Simulation summary

With CCSD(T)//PBE0-D3(BJ), we obtain for the gas-phase reaction BMe2(NEtMe) → BMe2 + NEtMe (remark: not checked against measurements) a bond dissociation enthalpy at 298 K of 518.5 kJ/mol.
With r2SCAN-D4//PBE0-D3(BJ), we obtain for the gas-phase reaction LaCp2(CF3) → LaCp2 + CF3 (remark: not checked against measurements) a bond dissociation enthalpy at 298 K of 314.9 kJ/mol.
Calculations on the gas-phase reaction ZnMeI → ZnI + Me with ωB97M-V//PBE0-D3(BJ) (remark: this method missed its lab check) yield a bond dissociation enthalpy at 298 K of 302.8 kJ/mol, a Gibbs energy of reaction at 298 K and 1 bar of 258 kJ/mol, a Gibbs energy of reaction at 500 K and 1 bar of 227 kJ/mol and a Gibbs energy of reaction at 700 K and 1 bar of 195 kJ/mol.
With r2SCAN-D4//PBE0-D3(BJ), we obtain for the gas-phase reaction In(NMe2)3 → In(NMe2)2 + NMe2 (remark: not checked against measurements) a bond dissociation enthalpy at 298 K of 180.1 kJ/mol.
Calculations on the gas-phase reaction ZrCp(OH)3 → ZrCp(OH)2 + OH with r2SCAN-D4//PBE0-D3(BJ) (remark: not checked against measurements) yield a bond dissociation enthalpy at 298 K of 481.1 kJ/mol.
With CCSD(T)//PBE0-D3(BJ), we obtain for the gas-phase reaction SiF3(OH) → SiF2(OH) + F a bond dissociation enthalpy at 298 K of 687.7 kJ/mol.
With PBE0-D3(BJ), we obtain for the gas-phase reaction ZrCp(OiPr)3 → ZrCp(OiPr)2 + OiPr (remark: not checked against measurements) a bond dissociation enthalpy at 298 K of 433.9 kJ/mol and a reaction entropy at 298 K and 1 bar of 193 J/(mol K).
Calculations on the gas-phase reaction PMe2(NMe2) → PMe2 + NMe2 with ωB97M(2)//PBE0-D3(BJ) (remark: not checked against measurements) yield a bond dissociation enthalpy at 298 K of 300.0 kJ/mol.
With PBE0-D3(BJ), we obtain for the gas-phase reaction TaEt5 → TaEt4 + Et a bond dissociation enthalpy at 298 K of 211.1 kJ/mol and a reaction entropy at 298 K and 1 bar of 239 J/(mol K).
Calculations on the gas-phase reaction GaMe2(NCO) → GaMe2 + NCO with r2SCAN-D4//PBE0-D3(BJ) (remark: not checked against measurements) yield a bond dissociation enthalpy at 298 K of 441.1 kJ/mol.
Calculations on the gas-phase reaction Bi(SiMe3)3 → Bi(SiMe3)2 + SiMe3 with PBE0-D3(BJ) (remark: not checked against measurements) yield a bond dissociation enthalpy at 298 K of 234.3 kJ/mol and a reaction entropy at 298 K and 1 bar of 203 J/(mol K).
Calculations on the gas-phase reaction TiCpBr3 → TiCpBr2 + Br with PBE0-D3(BJ) yield a bond dissociation enthalpy at 298 K of 279.8 kJ/mol and a reaction entropy at 298 K and 1 bar of 137 J/(mol K).
With CCSD(T)//PBE0-D3(BJ), we obtain for the gas-phase reaction Ga(vinyl)3 → Ga(vinyl)2 + vinyl (remark: not checked against measurements) a bond dissociation enthalpy at 298 K of 362.3 kJ/mol.
With ωB97M-V//PBE0-D3(BJ), we obtain for the gas-phase reaction LiBr → Li + Br (remark: not checked against measurements) a bond dissociation enthalpy at 298 K of 406.1 kJ/mol, a Gibbs energy of reaction at 298 K and 1 bar of 379 kJ/mol, a Gibbs energy of reaction at 500 K and 1 bar of 361 kJ/mol and a Gibbs energy of reaction at 700 K and 1 bar of 342 kJ/mol.
With r2SCAN-D4//PBE0-D3(BJ), we obtain for the gas-phase reaction MgCl(OiPr) → MgCl + OiPr (remark: not checked against measurements) a bond dissociation enthalpy at 298 K of 372.3 kJ/mol.
Calculations on the gas-phase reaction IrCl(cod) → Ir(cod) + Cl (cod: 1,5-cyclooctadiene) with ωB97M-V//PBE0-D3(BJ) (remark: not checked against measurements) yield a bond dissociation enthalpy at 298 K of 451.6 kJ/mol, a Gibbs energy of reaction at 298 K and 1 bar of 412 kJ/mol, a Gibbs energy of reaction at 500 K and 1 bar of 383 kJ/mol and a Gibbs energy of reaction at 700 K and 1 bar of 354 kJ/mol.
With ωB97M(2)//PBE0-D3(BJ), we obtain for the gas-phase reaction SiMe3(NC4H8) → SiMe2(NC4H8) + Me (NC4H8: pyrrolidino) a bond dissociation enthalpy at 298 K of 385.3 kJ/mol.
With CCSD(T)//PBE0-D3(BJ), we obtain for the gas-phase reaction LuF3 → LuF2 + F (remark: not checked against measurements) a bond dissociation enthalpy at 298 K of 621.1 kJ/mol.
Calculations on the gas-phase reaction Ti(NMe2)3(Me-amd) → Ti(NMe2)3 + Me-amd (Me-amd: N,N'-dimethylacetamidinato) with ωB97M-V//PBE0-D3(BJ) (remark: not checked against measurements; unsure, as CCSD(T) disagrees) yield a bond dissociation enthalpy at 298 K of 363.2 kJ/mol, a Gibbs energy of reaction at 298 K and 1 bar of 304 kJ/mol, a Gibbs energy of reaction at 500 K and 1 bar of 263 kJ/mol and a Gibbs energy of reaction at 700 K and 1 bar of 221 kJ/mol.
Calculations on the gas-phase reaction Nb(NEt2)5 → Nb(NEt2)4 + NEt2 with ωB97M-V//PBE0-D3(BJ) (remark: not checked against measurements) yield a bond dissociation enthalpy at 298 K of 188.7 kJ/mol, a Gibbs energy of reaction at 298 K and 1 bar of 112 kJ/mol, a Gibbs energy of reaction at 500 K and 1 bar of 63 kJ/mol and a Gibbs energy of reaction at 700 K and 1 bar of 16 kJ/mol.
Calculations on the gas-phase reaction Ru(hfac)2(CO)2 → Ru(hfac)2(CO) + CO (hfac: hexafluoroacetylacetonato) with r2SCAN-D4//PBE0-D3(BJ) (remark: this method missed its lab check) yield a bond dissociation enthalpy at 298 K of 201.8 kJ/mol.
Calculations on the gas-phase reaction TeHBr → TeH + Br with CCSD(T)//PBE0-D3(BJ) (remark: spin-orbit coupling is treated only roughly) yield a bond dissociation enthalpy at 298 K of 196.2 kJ/mol.
With r2SCAN-D4//PBE0-D3(BJ), we obtain for the gas-phase reaction GaCl3(PH3) → GaCl3 + PH3 (remark: this method missed its lab check) a bond dissociation enthalpy at 298 K of 69.7 kJ/mol.
Calculations on the gas-phase reaction SnMe3(hfac) → SnMe3 + hfac (hfac: hexafluoroacetylacetonato) with ωB97M(2)//PBE0-D3(BJ) (remark: not checked against measurements) yield a bond dissociation enthalpy at 298 K of 360.9 kJ/mol.